reduced-density amorphous InGaZnO4 (ρ = 4.75 g cm⁻³), O atom (bonded to 1 In, 1 Ga and 1 Zn; 3.38 Å from the defect) at interstitial H (charge -1; as a hydroxyl; nearest metals Ga at 2.3 Å, Zn at 2.4 Å, In at 2.6 Å, Zn at 2.9 Å and In at 3.0 Å) by DFT-r2SCAN (remark: not checked against measurements; a learned potential made the glass; metals trap two of the electrons, and in HSE06 such forms are almost never as stable as charge +1; without the cell's charged background, about 0.2 eV higher per unit of positive charge; with the core hole its sign may differ) -> initial-state O 1s binding-energy shift (relative to its element's mean in the defect-free film) -0.12 eV, initial-state O 1s binding-energy shift (relative to the same atom without the defect) -0.27 eV
amorphous In-Ga-Zn-O (In:Ga:Zn = 2:1:1), O atom (bonded to 1 In, 1 Ga and 1 Zn; 3.20 Å from the defect) at interstitial H (charge -1; as H on metal; nearest metals Ga at 1.6 Å, In at 2.1 Å, Ga at 2.9 Å, Ga at 3.3 Å and Ga at 3.7 Å) by DFT-r2SCAN (remark: not checked against measurements; a learned potential made the glass; usually not the lowest form at this charge; includes a lasting rearrangement of the glass; without the cell's charged background, about 0.2 eV higher per unit of positive charge; with the core hole its sign may differ) -> initial-state O 1s binding-energy shift (relative to its element's mean in the defect-free film) -0.06 eV, initial-state O 1s binding-energy shift (relative to the same atom without the defect) -0.02 eV
amorphous In-Ga-Zn-O (In:Ga:Zn = 1:1:4), O atom (bonded to 2 In and 2 Zn; 3.00 Å from the defect) at an O vacancy (charge 0; the missing O was bonded to 4 Zn; nearest metals Zn at 1.7 Å, Zn at 1.8 Å, Zn at 2.0 Å, Zn at 2.1 Å and Zn at 2.8 Å) by DFT-r2SCAN (remark: not checked against measurements; a learned potential made the glass; with the core hole its sign may differ) -> initial-state O 1s binding-energy shift (relative to its element's mean in the defect-free film) 0.39 eV, initial-state O 1s binding-energy shift (relative to the same atom without the defect) -0.06 eV